Computed values

At the r2SCAN level, LaAu6Al4 (P-6m2) shows a first-neighbor distance r(Au–Al) of 2.55 angstrom and a first-neighbor distance r(La–Au) of 3.30 angstrom.

At the r2SCAN level, NiPd14Pt (Amm2, #38) shows a first-neighbor distance r(Ni–Pd) of 2.72 angstrom, a minimum Pd–Pd interatomic distance of 2.73 angstrom and a first-neighbor distance r(Pd–Pt) of 2.73 angstrom.

According to r2SCAN, Ni9PdSb2 (P4/mmm, #123) has a minimum Ni–Ni interatomic distance of 2.55 angstrom, a first-neighbor distance r(Ni–Pd) of 2.55 angstrom and a first-neighbor distance r(Ni–Sb) of 2.58 angstrom.

According to r2SCAN, La4Ir4Ge3 (C2/c, #15) has a first-neighbor distance r(Ir–Ge) of 2.48 angstrom and a first-neighbor distance r(La–Ir) of 2.88 angstrom.

At the r2SCAN level, CsHgAlF6 (Imma, #74) shows a first-neighbor distance r(Al–F) of 1.80 angstrom, a first-neighbor distance r(Hg–F) of 2.21 angstrom and a first-neighbor distance r(Cs–F) of 3.03 angstrom.

At the r2SCAN+rVV10 level, NaMnUSe4 (Imma) shows a first-neighbor distance r(Mn–Se) of 2.60 angstrom, a first-neighbor distance r(Na–Se) of 2.75 angstrom and a first-neighbor distance r(U–Se) of 2.77 angstrom.

According to r2SCAN, LaNiBi (F-43m, #216) has a first-neighbor distance r(La–Ni) of 2.90 angstrom and a first-neighbor distance r(Ni–Bi) of 2.90 angstrom.

According to r2SCAN, SrLa2O4 (Cmcm) has a first-neighbor distance r(La–O) of 2.35 angstrom and a first-neighbor distance r(Sr–O) of 2.46 angstrom.

At the r2SCAN level, Cu13Au2 (P-1, #2) shows a minimum Cu–Cu interatomic distance of 2.48 angstrom and a first-neighbor distance r(Cu–Au) of 2.58 angstrom.

At the r2SCAN level, Li2YSbS4 (Imma, #74) shows a first-neighbor distance r(Li–S) of 2.72 angstrom, a first-neighbor distance r(Y–S) of 2.73 angstrom and a first-neighbor distance r(Sb–S) of 2.74 angstrom.

At the r2SCAN level, Ta5Pt3 (Cmmm, #65) shows a first-neighbor distance r(Ta–Pt) of 2.77 angstrom and a minimum Ta–Ta interatomic distance of 2.83 angstrom.

At the r2SCAN+rVV10 level, C6H13NO2 (P1) shows a first-neighbor distance r(H–N) of 1.03 angstrom, a first-neighbor distance r(C–H) of 1.09 angstrom and a first-neighbor distance r(C–O) of 1.26 angstrom.

According to r2SCAN, MoRhP (P-62m) has a first-neighbor distance r(Rh–P) of 2.24 angstrom and a first-neighbor distance r(Mo–P) of 2.40 angstrom.

According to r2SCAN, RbPtIrO6 (P312, #149) has a first-neighbor distance r(Ir–O) of 1.92 angstrom, a first-neighbor distance r(Pt–O) of 1.97 angstrom and a first-neighbor distance r(Rb–O) of 2.89 angstrom.

At the r2SCAN+U level, CuCr3(PO4)4 (Pm, #6) shows a first-neighbor distance r(P–O) of 1.50 angstrom, a first-neighbor distance r(Cu–O) of 1.89 angstrom and a first-neighbor distance r(Cr–O) of 1.91 angstrom.

At the r2SCAN level, Cu2Au3In (Cmmm) shows a first-neighbor distance r(Cu–Au) of 2.64 angstrom and a first-neighbor distance r(Au–In) of 2.81 angstrom.